First-principles data

| compound | space group | system | method | remark | result |
|---|---|---|---|---|---|
| tungsten sulfide selenide (WSeS) | P-3m1 | - | r2SCAN+rVV10 and r2SCAN | - | αe 0.012; electron polaron stabilization energy 0.34 meV; effective mass of the electron polaron 0.54 mₑ; hole–LO-phonon Fröhlich coupling αh 0.014; hole polaron binding energy 0.42 meV; effective mass of the hole polaron 0.78 mₑ |
| sodium iodate (NaIO3) | Pnma | hole carriers | r2SCAN+SOC | - | max. power factor/τ (T = 300 K) 11 ×10¹⁰ W/(m K² s); max. power factor/τ (T = 600 K) 21 ×10¹⁰ W/(m K² s); max. power factor/τ (T = 900 K) 25 ×10¹⁰ W/(m K² s) |
| 2H-molybdenum(IV) selenide | P6_3/mmc | mobile electrons | r2SCAN+SOC | The undoped crystal's own electrons and holes change the coefficient by 10 μV/K or more up to 10¹⁸ per cm³ at 900 K, and the second set's often at heavier doping and lower temperature too. Those values hang on the gap, and on giving electrons and holes the same relaxation time. r2SCAN usually makes a gap too narrow. HSE06 gives these bands a gap of 1.46 eV | Seebeck coefficient at 900 K and a carrier concentration of 1e+18 cm⁻³ -629 μV K⁻¹; Seebeck coefficient at 900 K and a carrier concentration of 1e+19 cm⁻³ -583 μV K⁻¹; Seebeck coefficient at 900 K and a carrier concentration of 1e+20 cm⁻³ -388 μV K⁻¹; Seebeck coefficient at 900 K and a carrier concentration of 1e+21 cm⁻³ -196 μV K⁻¹ |
| LiNbO3-type ZnTiO3 | R3c | - | r2SCAN meta-GGA | - | average linear thermal expansion coefficient at 300 K 7.8 ppm/K; average linear thermal expansion coefficient between 300 and 1000 K 9.1 ppm/K; full-QHA average linear expansion coefficient α at 300 K 8.1 ppm/K; mode-averaged Grüneisen parameter ⟨γ⟩ at T = 300 K 1.40; thermal pressure coefficient γV at 300 K 4.4 MPa/K; relative volume increase due to zero-point motion 0.68 % of volume |
| AlGeP | P3m1 | - | r2SCAN meta-GGA | signs depend on the cell's orientation | 33 component of the linear electro-optic tensor r 0.88 pm/V; 13 component of the linear electro-optic tensor r -0.37 pm/V; 51 component of the linear electro-optic tensor r -0.27 pm/V; 22 component of the linear electro-optic tensor r 0.04 pm/V |
| Cs2LiNd(BO3)2 | Pbcm | - | r2SCAN meta-GGA | - | Cs phonon band center 73 cm^-1; Li phonon band center 440 cm^-1; Nd phonon band center 135 cm^-1; B phonon band center 899 cm^-1; O phonon band center 441 cm^-1 |
| CuTaF6 | R-3 | - | r2SCAN meta-GGA | - | max. phonon frequency 644 cm^-1; average phonon frequency ⟨ω⟩ 254 cm^-1; Debye temperature θD from the average phonon frequency 488 K; largest gap in the vibrational density of states (VDOS) 232 cm^-1; zero-point energy 47.3 meV atom⁻¹; specific heat at constant volume at 298 K 0.472 J/(g K) |
| Ca2VO3(AsO4) | Cm | hole carriers | HSE06+SOC | - | Seebeck coefficient at 300 K and a carrier concentration of 1e+18 cm⁻³ 676 μV K⁻¹; Seebeck coefficient at 300 K and a carrier concentration of 1e+19 cm⁻³ 478 μV K⁻¹; Seebeck coefficient at 300 K and a carrier concentration of 1e+20 cm⁻³ 286 μV K⁻¹; Seebeck coefficient at 300 K and a carrier concentration of 1e+21 cm⁻³ 131 μV K⁻¹ |
| ZnGeTeO6 | P312 | - | r2SCAN meta-GGA | - | εs 12.7 |
| Gd4Ru6O19 | I23 | - | r2SCAN meta-GGA | - | Gd RMS displacement per axis at 0 K 0.036 angstrom; Ru RMS displacement per axis at 0 K 0.029 angstrom; O RMS displacement per axis at 0 K 0.055 angstrom |
| Sr6Nb2O11 | P1 | - | r2SCAN meta-GGA | - | highest linear electro-optical (Pockels) coefficient 1.21 pm/V; (n³r)_max 8.88 pm/V; largest n³r divided by the dielectric constant along the field 0.50 pm/V |
| tri-alpha-PbO2-type zinc tantalate | - | mobile electrons | r2SCAN+SOC | - | Seebeck coefficient at 300 K and a carrier concentration of 1e+18 cm⁻³ -616 μV K⁻¹; Seebeck coefficient at 300 K and a carrier concentration of 1e+19 cm⁻³ -418 μV K⁻¹; Seebeck coefficient at 300 K and a carrier concentration of 1e+20 cm⁻³ -224 μV K⁻¹; Seebeck coefficient at 300 K and a carrier concentration of 1e+21 cm⁻³ -65 μV K⁻¹ |